First-principles data

* 4H-SiC [P63mc], Fe on C's site, site 2a at 0 0 0.19: r²SCAN with HSE06 band edges N_unpaired (q = +3) 3, N_unpaired (q = +2) 2, N_unpaired (q = +1) 1, N_unpaired (q = 0) 0.00, N_unpaired (q = -1) 1, N_unpaired (q = -2) 0.00